First-principles data

At the r²SCAN level, a (100)-oriented surface of CuNi<sub>2</sub>Zn<sub>3</sub> [P4/mmm] (terminated by a half layer of Zn, with Ni<sub>2</sub>Cu beneath) shows an isotropic surface stress f (tensile positive) of 1.7 N/m.